DFT results

Task: estimate the DFT-r2SCAN result for Ba incorporated on the Zr sublattice in monoclinic zirconium dioxide (total magnetization (μB): 1 for q = -1, 0 for q = -2) (remark: one charge is never the lowest (negative U); this method missed its lab check).
Answer: (2−/−) double acceptor level above the valence band 0.83 eV and (2−/−) double acceptor level below the conduction band 3.32 eV

Q: What does HSE06-D3(BJ)//r2SCAN+rVV10 give for the etch step (*CH2)SiF3 + HF(g) + NH3(g) → *CH3 + NH3(g) + SiF4(g) (HF breaking the last Si-C back bond, with NH3 as the proton's relay) on α-cristobalite SiO2(101) at a single-silanol coverage of 4.9 groups/nm² (A_cell = 1.63 nm²) (remark: not checked against measurements)?
A: The ΣE(isolated products) − ΣE(isolated reactants) is -0.90 eV, the ΔE_rxn (separated reactants → separated products, best site found) is -0.95 eV, the energy of the adsorbed products relative to the separated reactants is -1.57 eV and the E(both gaseous products desorbed) − E(both adsorbed) is 0.66 eV.

Q: What does r2SCAN+rVV10//rev-vdW-DF2 give for Co(acac)3 adsorbed on Si-terminated CoSi2(111) precovered with 2.0 N(CH3)2 per nm² (1.49 nm² cell, acac: acetylacetonate) (remark: the same calculation in rev-vdW-DF2 missed its lab check on clean surfaces)?
A: The adsorbate binding energy (negative = attractive) is -1.05 eV.

Q: What does HSE06 ΔSCF on r2SCAN+rVV10 geometries give for a surface Al atom (bonded to 3 N, and to Cl of the adsorbate; level with the adsorbate-free surface's top heavy atom) beside reacted SiHCl3 (split into Cl2HSi (on Al and N) and Cl (on Al)) on clean (10-10) surface of AlN (areal coverage of 1.08 per square nanometer) (remark: its lab check passed, but had no case like this; its calibration, in a metal, may not carry over; other products may be lower)?
A: The Al 2p3/2 core ionization energy (relative to the vacuum level of the surface with no adsorbate, calibrated using one experimental peak) is 78.66 eV.

Q: What does r2SCAN ΔSCF give for a Ti atom (bonded to 5 N at 2.05 to 2.16 Å; 2.1 Å from the defect's centre; in the electrode's outer plane) at an O vacancy (2.0 Å into the monoclinic ZrO2(010) from the electrode's outer plane) in a stack of m-phase ZrO2(010) film between TiN(001) contacts (remark: atoms' shifts narrowly missed their lab check; one small model of the interface; the stack has a lower, rebuilt form; the stack's own moments are left out)?
A: The Ti 2p chemical shift relative to the same atom in the absence of the defect is -0.33 eV.

Task: estimate the ωB97X-D3(BJ) result for gaseous Ni(OH)(iPr-amd)⁺ (quartet, cation of: (N,N'-diisopropylacetamidinato)(hydroxo)nickel) (remark: a ground state's spin is unsure).
Answer: Hirshfeld charge q(Ni) 0.44 e, OH group charge (Hirshfeld) -0.16 e, Hirshfeld charge on the iPr-amd (N,N'-diisopropylacetamidinato) ligand 0.72 e, spin population (Hirshfeld) of the nickel atom 1.62, Hirshfeld Nα − Nβ for the hydroxo ligand 0.30 and Hirshfeld spin population on the N,N'-diisopropylacetamidinato ligand 1.09

Task: estimate the DFT-HSE06 result for Pt incorporated on the Pb sublattice in PZT 50/50 (space group R3m) (at the 3a Wyckoff position with 9 O nearest neighbours, average distance 2.77 Å) (remark: spin-orbit coupling matters here, and is left out; less sure for a partly filled d or f shell; a charge may not be stable; the host's gap is unsure).
Answer: (2+/4+) transition level above the valence band 0.18 eV and (2+/4+) transition level below the conduction band 3.74 eV

Task: estimate the LAK on r2SCAN geometries result for an H atom (neighbours Zn at 1.87 Å (which has 3 O), In at 1.97 Å (5 O), In at 2.18 Å (4 O); nearest O at 2.71 and 2.73 Å) at an O vacancy holding one H (charge +1; as H on metal; the missing O was bonded to 2 In and 1 Zn; nearest metals In at 2.0 Å, Zn at 2.1 Å, In at 2.1 Å, Zn at 2.9 Å and Ga at 3.6 Å) in In-Ga-Zn oxide (amorphous, 2:1:2 metal atomic ratio) (remark: such values missed their lab check, which had only other elements; a learned potential made the glass; the sign means little, as η is near 1).
Answer: C_Q(²H) 0.035 MHz and ηQ 0.96